Calculated properties

Task: estimate the PBE result for the (001) facet of zabuyelite (Li<sub>2</sub>CO<sub>3</sub>) in No. 15 (slab thickness = 8.7 Å).
Answer: ⟨d<sub>NN</sub>⟩ 1.495 Å, distance between the top and bottom atomic planes of the slab 6.217 Å and minimum distance between any two atoms 1.288 Å

Q: What does r2SCAN give for monoclinic ZrS<sub>2</sub>(001) surface in No. 14 (slab thickness = 6.2 Å)?
A: The conduction band minimum below the vacuum level is 5.19 eV.

Q: What does PBEsol+D3(BJ) give for a neutral interstitial F atom (F<sub>i</sub>) in orthorhombic LiBiO<sub>2</sub> in No. 25 (+4.5% biaxial strain in the (100) plane of the ordered structure, 32-atom supercell, referenced to the pure elements) (remark: doubtful: it includes the strain energy of another functional's geometry)?
A: The ΔE<sub>f</sub> is -2.77 eV.

Task: estimate the PBE result for orthorhombic NaLi<sub>5</sub>MnCl<sub>8</sub> in No. 71 (remark: doubtful).
Answer: directionally averaged hole effective mass (harmonic mean) 2.597 m₀

Task: estimate the PET-OMat-S (machine-learned potential) result for an Au atom occupying a Ru lattice site (Au<sub>Ru</sub>) in hexagonal MoRu in No. 187 (substitution level 1/18).
Answer: substitution energy 0.30 eV

Q: What does PBEsol give for tetragonal TiNiCuZn(110) surface in No. 99 (slab thickness = 6.5 Å) (remark: doubtful: it includes the strain energy of another functional's geometry)?
A: The surface energy γ is 1.66 J m⁻².

Q: What does PBEsol give for a neutral Mg vacancy in Mg2MnB6 in C2/m (27-atom cell) (remark: doubtful)?
A: The total magnetic moment per cell is 6.632 Bohr magnetons.

Q: What does LDA give for beta-Sn<sub>3</sub>N<sub>4</sub> in No. 176 (remark: doubtful: it includes the strain energy of another functional's geometry)?
A: The formation energy from the elements is -0.03 eV atom⁻¹.

Task: estimate the PBE+D3(BJ) result for monoclinic Bi<sub>5</sub>SbTe<sub>9</sub> in No. 8.
Answer: mean atomic volume 33.3 Å³ per atom

Task: estimate the r2SCAN+D3(BJ) result for a nanosheet of monoclinic HfSSe in No. 12 (3 ML).
Answer: energy of cleavage 0.34 J m⁻²

Task: estimate the PBE result for the (10-10) surface of CoNiTe4 in P-3m1 (13.3 Å film).
Answer: E<sub>vac</sub> − E<sub>F</sub> 4.85 eV

Task: estimate the r2SCAN result for a C atom occupying a N lattice site (C<sub>N</sub>) (next to 3 Si) in hexagonal ordered Ge<sub>1.5</sub>Si<sub>1.5</sub>N<sub>4</sub> in No. 174 (substitution level 1/16).
Answer: calculated widest DOS gap near the Fermi level E<sub>F</sub> 1.348 eV and calculated ε(lowest unoccupied) − ε(highest occupied) 1.348 eV